compound & system & theory & remark & result \\
\hline
bilayer of α-In2Se3-type Ga2Se3 (fourfold side up) on α-In2Se3-type Ga2Se3 (fourfold side down) sliding from AbBcA BaCcB to AbBcA CbAaC stacking & sites lettered from the bottom, anions in capitals & r²SCAN+rVV10 & not checked against measurements; the shear stress is rough & critical shear stress for interlayer sliding 310 MPa \\
a parallel bilayer of WSe2 sliding from AbA BcB to AbA CaC stacking & at +2% biaxial strain, sites lettered from the bottom, anions in capitals & r²SCAN+rVV10 & not checked against measurements & critical shear stress for interlayer sliding 416 MPa; C11 component of the monolayer's 2D stiffness tensor 114.7 N/m; C12 component of the monolayer's 2D stiffness tensor 23.4 N/m \\